Crystal & Space group & Functional & Enthalpy of formation [eV per atom] \\
\hline
Co$_3$RhTe$_8$ & C2/m & r²SCAN+rVV10 & -0.2 \\
La2YInC & P4/mmm & DFT (r2SCAN) & -0.5 \\
Hf$_2$Pd$_9$Sn & P4/mmm & DFT (r2SCAN) & -0.8 \\
LaPdCu & P-6m2 & DFT (r2SCAN) & -0.6 \\
Hf$_6$Sn$_2$C & Fm-3m & DFT (r2SCAN) & -0.4 \\
KHoIn2I6 & R3 & r²SCAN+rVV10 & -1.1 \\
Sr2MgPd3Sn4 & P-4m2 & DFT (r2SCAN) & -0.7 \\
HfRh$_3$Ga$_2$ & P-3m1 & DFT (r2SCAN) & -0.9 \\
CeAsSe & Pnma & DFT (r2SCAN) & -1.7 \\
Ni$_2$Pt$_5$Ga & Pbam & DFT (r2SCAN) & -0.3 \\
Sr2Mg5In3 & Ibam & DFT (r2SCAN) & -0.3 \\
BaSeF$_6$ & R-3m & DFT (r2SCAN) & -2.7 \\
ScRhBi & F-43m & DFT (r2SCAN) & -0.8 \\
Ag2InAl2 & P4/mbm & DFT (r2SCAN) & 0.1 \\
CaYCu & I4mm & DFT (r2SCAN) & -0.1 \\
Ca$_2$Pt$_2$P & C2/c & DFT (r2SCAN) & -1.1 \\
Mg$_3$Cu$_2$AgIn$_3$ & P-62m & DFT (r2SCAN) & -0.1 \\
RbZnO & Immm & r²SCAN+rVV10 & -1.2 \\
PbTiTaO$_6$ & P-31c & DFT (r2SCAN) & -2.6 \\
monoclinic SiP$_2$O$_7$ & - & DFT (r2SCAN) & -2.5 \\
LiAu$_5$ & Cmmm & DFT (r2SCAN) & -0.2 \\
RbAgScCl6 & C2 & r²SCAN+rVV10 & -1.8 \\
C$_8$H$_{16}$N$_4$S$_2$ & C2/c & r²SCAN+rVV10 & -0.1 \\
In$_2$Se & Cmcm & r²SCAN+rVV10 & -0.4 \\